{"compound": "chlorinated α-Al2O3(0001), with 5.1 terminal Cl and 5.1 bridging OH per nm²", "system": "reaction O-H* + AlCl3 → O-AlCl2* + HCl (first ligand exchange), 1.37 nm² cell", "method": "HSE06-D3(BJ)//r2SCAN+rVV10", "theoretical band gap of the thin slab before the reaction step (surface states included) [eV]": 6.88, "top of the slab's occupied states referenced to vacuum before the step [eV]": -9.46, "E_LUMO of the slab vs. vacuum (before the step) [eV]": -2.58, "theoretical band gap of the thin slab after the reaction step (surface states included, any gas-phase product removed) [eV]": 6.34, "top of the slab's occupied states referenced to vacuum after the step once any gaseous product has left [eV]": -8.69, "post-reaction slab LUMO (vs. vacuum, any volatile product removed) [eV]": -2.35}
{"compound": "β-Si3N4(0001) with 6.0 NH2 and 6.0 NH per nm²", "system": "reaction N-Ti(NMe2)3* + NH3 + NH3 → N-Ti(NH2)(NMe2)2* + HNMe2 + NH3 (co-reactant's ligand exchange; following N-H* + Ti(NMe2)4 → N-Ti(NMe2)3* + HNMe2; the grafted Ti is bonded to one NH of the surface), 1.50 nm² cell", "method": "HSE06-D3(BJ)//r2SCAN+rVV10", "theoretical band gap of the thin slab before the reaction step (surface states included) [eV]": 3.93, "top of the slab's occupied states referenced to vacuum before the step [eV]": -4.83, "E_LUMO of the slab vs. vacuum (before the step) [eV]": -0.89, "theoretical band gap of the thin slab after the reaction step (surface states included, any gas-phase product removed) [eV]": 4.12, "top of the slab's occupied states referenced to vacuum after the step once any gaseous product has left [eV]": -4.89, "post-reaction slab LUMO (vs. vacuum, any volatile product removed) [eV]": -0.77}
{"compound": "hydroxylated α-cristobalite SiO₂(101) (single silanols, 4.9 OH/nm²)", "system": "reaction O-WF5* + MeOH → O-WF4(OMe)* + HF (co-reactant's ligand exchange; following O-H* + WF6 → O-WF5* + HF; the grafted W is bonded to one O of the surface), 1.63 nm² cell", "method": "r2SCAN+rVV10", "theoretical band gap of the thin slab before the reaction step (surface states included) [eV]": 3.35, "theoretical thin-slab band gap including surface states at the transition state [eV]": 3.66, "theoretical band gap of the thin slab after the reaction step (surface states included, any gas-phase product removed) [eV]": 3.85}